DFT results

## Cl3 O9 P5 (R3m)
r²SCAN+D4 results
computed least direct gap: 4.75 eV

## Ga1 I1 O6 Pb1 (P312)
r²SCANh results
computed least direct gap: 3.56 eV
computed band gap with spin-orbit coupling: 3.10 eV
density: 6.69 g/cm³
energy above competing phases: -39 meV/atom

## cubic double perovskite Rb2KBiF6
HSE results
computed least direct gap: 6.21 eV

## C2 Na2 O4 (Immm)
PBE0 results
computed least direct gap: 5.58 eV
density: 2.26 g/cm³
energy above competing phases: 30 meV/atom

## F6 H6 Na2 O1 (P21/c)
HSE06+D3 results
computed least direct gap: 9.01 eV
density: 1.96 g/cm³

## Mg2 Sb2 Yb1 (P-3m1)
HSE results
computed least direct gap: 1.78 eV

## zircon-type DyAsO4
HSE results
remark: 4f levels left out
computed least direct gap: 6.27 eV

## In3 Na1 Te4 (I422)
HSEsol results
computed least direct gap: 1.50 eV
density: 5.95 g/cm³
energy above competing phases: 32 meV/atom

## C1 O3 Pb1 (Pmmn)
HSE results
computed least direct gap: 5.15 eV
measured: C1 O3 Pb1 (Pnma): band gap = 4.4 eV

## Ag2AlBS4 (P2221)
HSE results
computed least direct gap: 3.33 eV

## Ba1 O5 Yb4 (I4/m)
HSE results
computed least direct gap: 0.94 eV

## KSc2InS4 (R-3m)
r²SCAN+rVV10 results
computed least direct gap: 2.04 eV